Simulation summary

| compound | space group | case | theory | remark | C$_Q$(⁹¹Zr) [MHz] | EFG asymmetry parameter η |
|---|---|---|---|---|---|---|
| monoclinic zirconium oxide | P2$_1$/c | vacancy–Al complex (VO–AlZr), charge 0, spin 1/2, on the O site with 3 Zr at a mean 2.09 Å, about C1 symmetry, nucleus: Zr with 7 O at 2.07 to 2.29 Å, 3.4 Å from the atom with the most spin | HSE | not checked against measurements | -26.8 | 0.18 |